Within transition-state theory with Eckart tunneling on PBE0-D3(BJ)//ωB97X-D3(BJ), TaBr5 + (CH3)2NNH2 → Ta(CH3N(CH3)NH)Br4 + HBr (protonolysis, gas phase) (remark: the same calculation in ωB97M-V missed its lab check on rates; overstated, as the saddle lies below the reactants) is found to have a log10 of the high-pressure-limit rate constant (cm³ molecule⁻¹ s⁻¹) at 100 °C of -14.6, a log10 of the high-pressure-limit rate constant (cm³ molecule⁻¹ s⁻¹) at 200 °C of -14.8, a log10 of the high-pressure-limit rate constant (cm³ molecule⁻¹ s⁻¹) at 300 °C of -14.9 and a log10 of the high-pressure-limit rate constant (cm³ molecule⁻¹ s⁻¹) at 400 °C of -14.9.
The reaction O-W(NtBu)2(NMe2)* + NH3 → O-W(NtBu)(NH2)(NHtBu)(NMe2)* (addition across a double bond; following O-H* + W(NtBu)2(NMe2)2 → O-W(NtBu)2(NMe2)* + HNMe2; the grafted W is bonded to one O of the surface) on α-cristobalite SiO2(101) with 4.9 single silanols per nm² (1.63 nm² cell) was studied in transition-state theory on rev-vdW-DF2//r2SCAN+rVV10 (remark: not checked against measurements), where its log10 reaction rate (s⁻¹ per free site, from the gas, 1 Torr, 100 °C) equals -9.5, its log10 reaction rate (s⁻¹ per free site, from the gas, 1 Torr, 200 °C) equals -7.1, its log10 reaction rate (s⁻¹ per free site, from the gas, 1 Torr, 300 °C) equals -5.5 and its log10 reaction rate (s⁻¹ per free site, from the gas, 1 Torr, 400 °C) equals -4.3.
Within r2SCAN+rVV10, a short-circuited capacitor of orthorhombic Pca2_1 Hf0.5Zr0.5O2(001) with NbN(001) electrodes (d = 8 cation planes, ordered cation sublattice, B1-phase NbN strained to be commensurate with the film, one domain, abrupt junctions, P referred to the cubic fluorite parent phase) (remark: the same calculation in HSE06 missed its lab check; the electrode is strained by up to 6.6%; the film became distorted at an interface) is found to have a Φn (P pointing toward the interface) of 1.15 eV.
the reaction O2* → 2 O* on Si-terminated HfSi(210) (axes b < c < a) was studied in harmonic transition-state theory on RPBE//rev-vdW-DF2 (remark: it probably has a faster way to split; the saddle is mainly another motion than the bond's breaking), where its base-10 logarithm of the forward reaction rate constant in s⁻¹ at 200 °C equals 12.2, its base-10 logarithm of the forward reaction rate constant in s⁻¹ at 300 °C equals 12.2, its base-10 logarithm of the forward reaction rate constant in s⁻¹ at 400 °C equals 12.3, its log10 of the reverse rate constant in s⁻¹ at 300 °C, per site at unit coverages equals -32.8 and its base-10 logarithm of the reactive sticking coefficient at 300 °C equals 0.0.
Within r2SCAN ΔSCF, a substitutional Li impurity at the Ga site paired with a substitutional Ca impurity at the Ga site (Li_Ga–Ca_Ga) in beta-gallium sesquioxide (C2/m) (charge -1, on the Ga site with 4 O at 1.84 to 1.87 Å and the Ga site with 6 O at 1.94 to 2.07 Å, atom: O with 1 O at 1.50 Å, 1 Li at 1.92 Å, 1 Ga at 2.01 Å and 1 Ca at 2.36 Å, 1.9 Å from the defect) (remark: such values missed their lab check) is found to have an initial-state contribution to the O 1s core-level shift relative to the same site in the perfect crystal of 1.14 eV.
A Ga atom (bonded to 4 O at 1.77 to 1.91 Å) in amorphous In-Ga oxide (In:Ga = 1:2) (defect-free, quenched sample 5) was studied in LAK on r2SCAN geometries (remark: such values missed their lab check; a learned potential made the glass), where its nuclear quadrupole coupling constant C_Q of ⁷¹Ga equals 24.5 MHz.
Within harmonic transition-state theory on RPBE//rev-vdW-DF2, the reaction Ti(CH3)(Cp)* → Ti(Cp)* + CH3* on Si/Ti-terminated C54-TiSi2(131) (axes a < b < c) is found to have a base-10 logarithm of the forward reaction rate constant in s⁻¹ at 200 °C of 2.1, a base-10 logarithm of the forward reaction rate constant in s⁻¹ at 300 °C of 4.1, a base-10 logarithm of the forward reaction rate constant in s⁻¹ at 400 °C of 5.4 and a log10 of the reverse rate constant in s⁻¹ at 300 °C, per site at unit coverages of 8.8.
An N atom (in C8H24N4Zr; bonded to 2 C and Zr; one of 2 alike) of reacted Zr(NMe2)4 (split into C4H12F2N2Zr (with F2 from the slab, with no bond to the surface) and 2 × C2H6N (on Si)) on silicon (100) surface in the 2×1 reconstruction with one fluorine atom bonded to each dimer atom (0.85 nm⁻² coverage) was studied in HSE06 ΔSCF on r2SCAN+rVV10 geometries (remark: its lab check passed, but had no case like this; other products may be lower), where its N 1s core-level binding energy (CLBE, from the surface's pre-adsorption vacuum level, aligned to one measured peak) equals 403.15 eV.
Within HSE, a substitutional Ce impurity at the Sc site (Ce_Sc) in bixbyite scandium sesquioxide (8a site, 6-fold coordinated by O, average neighbour distance 2.12 Å, with elemental reservoirs) (remark: a hybrid suits this metal reservoir poorly; not checked against measurements) is found to have a formation energy ΔEf with the Fermi level at the center of the bandgap of 0.34 eV, a q minimizing the formation energy E_f(q) at EF = Eg/2 above the VBM of 1 e, a formation energy at the VBM for charge state +1 of -2.52 eV and a formation energy at the VBM for charge state 0 of 0.82 eV.
Within ωB97M-V/SMD//B3LYP-D4, the second intermediate in the aqueous cleavage of the Si-O bond of Si(OH)3-OAl(OH)3⁻ (a cluster model of a silicate of Al) by OH⁻ (3 further explicit waters, etchant at 1 mol/L, associative path; at this point: adduct) (remark: continuum solvation is poor at so high a charge) is found to have a Si-O Wiberg bond order (bond to the leaving group) of 0.44.
ZrN (zirconium(III) nitride) (Fm-3m) (uniaxial tension along [111] superimposed on a constant hydrostatic pressure of 8 GPa, other stress components relaxed, stress and strain relative to the hydrostatic state) was studied in r²SCAN, where its interatomic distance of the most elongated Zr-N neighbor pair at 12.5% strain in tension equals 2.325 Å, its interatomic distance of the most elongated Zr-N neighbor pair at 15% strain in tension equals 2.340 Å, its interatomic distance of the most elongated Zr-N neighbor pair at 17.5% strain in tension equals 2.357 Å and its interatomic distance of the most elongated Zr-N neighbor pair at 20% strain in tension equals 2.374 Å.
Within r²SCAN, the Ga vacancy at the perfect basal screw dislocation in GaN (P63mc) (Burgers vector 1/3⟨11-20⟩, line along ⟨11-20⟩, core structure: shuffle set, in the middle of a six-membered ring, one defect per 12.7 Å of line) (remark: this method missed its lab check in Si; the core shifts or is rebuilt, so it depends on the defects' spacing) is found to have a segregation energy to the dislocation with EF at VBM + 0.16 eV, sign chosen so that positive means attraction of 4.33 eV and a segregation energy to the dislocation with EF at VBM + 2.15 eV, sign chosen so that positive means attraction of 2.05 eV.
B at a vacancy trap on the N sublattice of Ti2N (dititanium nitride) (P4_2/mnm) (B in 6-fold Ti coordination) was studied in r²SCAN, where its net Bader charge of boron equals -2.33 e and its QTAIM atomic basin volume of B equals 16.3 Å3.
Within rev-vdW-DF2//r2SCAN+rVV10, Nb(110) + 9.8 F/nm² (adsorbed on the bare surface) (A = 0.92 nm² per surface cell) (remark: r2SCAN+rVV10 missed its lab check on level shifts) is found to have a work function of 4.81 eV and a shift in work function (ΔΦ) caused by the surface modification of 0.09 eV.
An In atom (bonded to 6 O; 3.89 Å from the defect) at interstitial H (charge -1; as H on metal; nearest metals In at 1.8 Å, In at 2.2 Å, In at 2.8 Å, In at 3.0 Å and In at 3.3 Å) in amorphous indium-zinc oxide (5:1 In:Zn) was studied in r²SCAN (remark: such values missed their lab check, which had only other elements; a learned potential made the glass; the structure isn't a minimum in HSE06; usually not the lowest form at this charge; the sign means little, as η is near 1), where its ¹¹⁵In nuclear quadrupole coupling constant (C_Q) equals -214 MHz and its η (EFG) equals 0.93.
a cluster of 6 rhodium atoms on hydroxylated monoclinic HfO2(-111) with terminal and bridging OH densities of 2.3 and 2.3 per nm² (lowest-energy geometry found, no chemical reaction with the support) was studied in r2SCAN+rVV10 (remark: this method missed its lab check; may include a change of the surface itself), where its −E_form per atom of the adsorbed cluster, relative to isolated adatoms (positive = stable) equals 0.88 eV and its detachment energy of one atom to an isolated adatom equals 1.45 eV.
Within TASK on r2SCAN geometries, AlSb:Zn (F-43m, [Zn] = 1.1×10²¹ cm⁻³, 6.25% of the Al sublattice) (ordered doping with neutral centers, lattice parameters constrained to undoped r2SCAN+rVV10 values, excluding spin-orbit coupling) (remark: not checked against measurements) is found to have an energy separation of the L valley from the lowest conduction band minimum in the undoped crystal of 0.373 eV, a change from undoped to doped in the band-edge-referenced energy of the L conduction valley of -0.025 eV, a Γ-valley energy relative to the conduction band minimum in the undoped host of 0.956 eV and a conduction valley shift (EΓ − Ec)_doped − (EΓ − Ec)_undoped of -0.051 eV.
Within harmonic transition-state theory on optB88-vdW//rev-vdW-DF2, the surface reaction HCl(ads) → Cl(ads) + H(ads) on tetragonal WSi2(112) (Si-terminated, F precoverage 12.1 nm⁻²) (lateral cell area: 1.24 nm²) (remark: the same calculation in rev-vdW-DF2 missed its lab check on clean surfaces' barriers; the surface itself rearranges; the layer has a lower arrangement that the search missed; the layer rearranges into a higher form than its reference, and a lower one may exist; the search may have missed a lower arrangement of the layer; may include a further rebuilding of the surface; the saddle is mainly another motion than the bond's breaking) is found to have a base-10 logarithm of the forward reaction rate constant in s⁻¹ at 200 °C of 3.6, a base-10 logarithm of the forward reaction rate constant in s⁻¹ at 300 °C of 5.0 and a base-10 logarithm of the forward reaction rate constant in s⁻¹ at 400 °C of 6.1.
Within r2SCAN-D4/SMD//B3LYP-D4, the reaction H3PO4 + Al(OH)2(PH2)(H2O) → P(O)(OH)2(OAl(OH)2(H2O)) + PH3 in aqueous solution (1 M in pure H2O, no dissociation, no explicit solvent waters) (remark: checked against only a few measurements) is found to have a reaction free energy at 25 °C of -131.7 kJ mol⁻¹.
Within RPBE on r2SCAN geometries, Ga in solid solution in Ta2N (tantalum heminitride) (P-31m) (rich limits from the elemental reference phases or the onset of spontaneous vacancy formation, neglecting secondary compound phases) (remark: the same calculation in r2SCAN missed its lab check) is found to have a Ta-rich equilibrium activation enthalpy of diffusion via V_Ta, with its most stable site as the zero of energy of 5.26 eV and an equilibrium activation energy for diffusion by the Ta vacancy mechanism, relative to its most stable site (N-rich limit) of 4.09 eV.
the gas-phase dissociative electron attachment e⁻ + GaMe2(SiCl3) → GaMe2 + SiCl3⁻ was studied in CCSD(T)//ωB97X-D3(BJ) (remark: not checked against measurements), where its Eth (thermochemical, 0 K) equals 0.26 eV.
a near-interface Si vacancy at pseudomorphic Ge on Si(001) (site with 4 bonded Si neighbours, 7.5 Å into Si from interface 1) was studied in TASK (remark: one site in one model; one charge is only metastable; the same calculation in HSE06 missed its lab check), where its defect level (0/-1) above EV of germanium equals -0.30 eV and its defect level (-1/-2) above EV of germanium equals -0.27 eV.
Within PBEsol at r2SCAN's lattice, a substitutional Zn impurity at the Ga site paired with a substitutional Si impurity at the Ga site (Zn_Ga–Si_Ga) in CuAu-type InGaAs2 (alternating In and Ga (001) layers (actual alloy largely disordered), q = 0, point group Cs) is found to have a Si–As separation averaged over 4 neighbours of the defect's silicon atom (64-site supercell, single-k-point sampling) of 2.415 Å.
Within r²SCAN, a substitutional N impurity at the O site paired with a substitutional Mo impurity at the In site (N_O–Mo_In) in bixbyite diindium trioxide (C1-symmetric defect with net charge +1) is found to have a N–Mo bond length at the defect of 1.781 Å and a total magnetic moment (spin contribution) of 1 μ_B.